| Formula | System | Method | Remark | Result |
|---|---|---|---|---|
| bare Si(001)-2×1 capped with three atomic layers of Ge | reaction SiH3CH3(g) → SiH2CH3* + H* (dissociative adsorption) at the two atoms of one dimer (bare Ge and bare Ge), 2.36 nm² cell | transition-state theory on RPBE//r2SCAN+rVV10 | r2SCAN+rVV10 missed its lab check on barriers | log10(rate/s⁻¹) per free site from the gas at 1 Torr, 400 °C -4.2; log10(rate/s⁻¹) per free site from the gas at 1 Torr, 600 °C -2.6; log10(rate/s⁻¹) per free site from the gas at 1 Torr, 800 °C -1.5; log10(rate/s⁻¹) per free site from the gas at 1 Torr, 1000 °C -0.8 |
| α-quartz SiO2(0001) with 9.7 geminal silanols per nm² | etch step (*O)2SiF(OH) + H2O(g) → (*O)SiF(OH)2 + *OH (H2O breaking the Si-O back bond), 1.44 nm² cell | transition-state theory on RPBE//r2SCAN+rVV10 | r2SCAN+rVV10 missed its lab check on barriers; a higher saddle may lie on the way | log10(rate/s⁻¹) per free site, from the gas at 1 Torr and 25 °C -25.4; log10(rate/s⁻¹) per free site, from the gas at 1 Torr and 250 °C -13.7; log10(rate/s⁻¹) per free site, from the gas at 1 Torr and 600 °C -7.4; common logarithm of the elementary-step rate constant in s⁻¹ at 25 °C, referenced to the adsorbed state -17.7 |
| Si(111), with one F on each top Si atom | etch step F2(g) → F (on a further Si) + F (on its neighbour Si and a further Si), with the surface's Si-Si parted (the first reaction of F2 near the Si-Si back bond of (*Si)3SiF), 1.15 nm² cell | transition-state theory on r2SCAN+rVV10 | this method missed its lab check on barriers; another bond may react more easily | log10(rate/s⁻¹) per free site, from the gas at 1 Torr and 25 °C 1.3; log10(rate/s⁻¹) per free site, from the gas at 1 Torr and 250 °C 2.1; log10(rate/s⁻¹) per free site, from the gas at 1 Torr and 600 °C 2.7; common logarithm of the elementary-step rate constant in s⁻¹ at 25 °C, referenced to the adsorbed state 8.7 |
| a-Si₃N₄ with 4.3 NH₂/nm² and 4.3 NH/nm² | etch step (*N)2SiF2 + HF(g) → (*N)SiF3 + *NH (HF breaking the Si-N back bond, with a neighbouring group of the surface as the proton's relay; once the site has reacted with 1 HF; the site also has a dative bond to *NH), at the Si that starts bonded to F at 1.64, F at 1.68, N at 1.86, N at 1.96 and N at 1.97 Å, whose 1.86 Å bond breaks, 1.16 nm² cell | transition-state theory on HSE06-D3(BJ)//r2SCAN+rVV10 | r2SCAN+rVV10 missed its lab check on barriers; its edge-sharing tetrahedra may be unusually reactive; one patch of a glass that a learned potential made; one site of one small amorphous model; the surface is metastable, as it has a lower form | log10(r/s⁻¹) for barrier crossing per vacant site from the gas at 1 Torr and 250 °C -1.7; log10(r/s⁻¹) for barrier crossing per vacant site from the gas at 1 Torr and 600 °C 0.0; decadic logarithm of the barrier-crossing rate constant in s⁻¹ from the adsorbed state at 25 °C -9.6; decadic logarithm of the barrier-crossing rate constant in s⁻¹ from the adsorbed state at 250 °C 0.0; decadic logarithm of the barrier-crossing rate constant in s⁻¹ from the adsorbed state at 600 °C 5.1 |
| H-covered Ge(111) | reaction BCl3(g) + H* → BCl2* + HCl(g) (exchange with a surface group; the two bonds swap partners) at a surface Ge atom, 1.25 nm² cell | transition-state theory on HSE06-D3(BJ)//r2SCAN+rVV10 | not checked against measurements | log10(rate/s⁻¹) per free site from the gas at 1 Torr, 300 °C -7.2; log10(rate/s⁻¹) per free site from the gas at 1 Torr, 400 °C -5.8; log10(rate/s⁻¹) per free site from the gas at 1 Torr, 500 °C -4.7; log k (base 10, s⁻¹) referenced to the adsorbed state, T = 300 °C 0.9; log k (base 10, s⁻¹) referenced to the adsorbed state, T = 400 °C 2.7; log k (base 10, s⁻¹) referenced to the adsorbed state, T = 500 °C 4.0 |
| clean Al(111) | etch step HF(g) → F (on 1 Al) + H (on 3 Al) (HF breaking its H-F bond), 1.10 nm² cell | transition-state theory on r2SCAN+rVV10 | not checked against measurements | log10(rate/s⁻¹) per free site, from the gas at 1 Torr and 25 °C 4.0; log10(rate/s⁻¹) per free site, from the gas at 1 Torr and 250 °C 3.7; log10(rate/s⁻¹) per free site, from the gas at 1 Torr and 600 °C 3.6; common logarithm of the elementary-step rate constant in s⁻¹ at 25 °C, referenced to the adsorbed state 9.7; common logarithm of the elementary-step rate constant in s⁻¹ at 250 °C, referenced to the adsorbed state 10.3 |